Calculated properties

α-alumina (No. 167), defect pair of a Ge-for-Al substitution and a N-for-O substitution (Ge(Al)–N(O)), charge -1, spin 1/2, about C1 symmetry, nucleus: O with 3 Al at 1.81 to 1.94 Å and 1 Ge at 2.20 Å, 2.2 Å from the atom with the most spin by HSE (remark: this charge is never the stable one) -> isotropic ¹⁷O hyperfine coupling a -47.1 MHz, axial ¹⁷O hyperfine coupling b (A∥ = a + 2b) -8.48 MHz, quadrupole coupling eQVzz/h of ¹⁷O 2.14 MHz, field-gradient asymmetry η 0.49, net spin on the atom (in its Voronoi cell) 0.054 electrons, net s spin on the atom (in its PAW sphere) 0.005 electrons
dangling bond on a silicon atom with two Si and one O nearest neighbors, in the vicinity of the HfSiO₄/Si(001) interface, 0.7 Å into the Si from interface 1, the upper (001) face of Si against HfSiO4, total charge 0, reaction: Si• + H2O → Si-OH + H by r2SCAN+rVV10 (remark: one path at one site in one model; the start was held apart, and is no minimum; the released atom ends up bonded, not free; the path dips below its start; not checked against measurements) -> energy of the initial state relative to the neutral dangling bond alone and H2O in the gas -0.21 eV
diamond (carbon), defect pair of B on a lattice site and Mg on a lattice site (B(C)–Mg(C)), charge 0, spin 1/2, about Cs symmetry, nucleus: C with 4 C at 1.50 to 1.56 Å, 1.5 Å from the atom with the most spin, mean of 2 alike by r2SCAN on HSE06 geometries -> net spin on the atom (in its Voronoi cell) 0.005 electrons
bare (0001)-oriented cobalt surface, surface Co atom (bonded to 9 Co, and to Ti of the adsorbate; 0.1 Å below the adsorbate-free surface's top heavy atom; one of 2 alike) beside the adsorbed product of the step TiCl3* → TiCl2* + Cl* (earlier: TiCl4 dissociates at its bond to Cl), adsorbate coverage of 1.19 per nm² by r2SCAN ΔSCF on r2SCAN+rVV10 geometries (remark: its lab check passed, but had no case like this; the product may have lower forms; about the mean of a spin-split line) -> core-level Co 2p3/2 binding-energy shift (relative to the substrate's own line) 0.09 eV, initial-state part of the Co 2p3/2 shift (relative to the substrate's own line) -0.09 eV, final-state (screening) part of the Co 2p3/2 shift (relative to the substrate's own line) 0.18 eV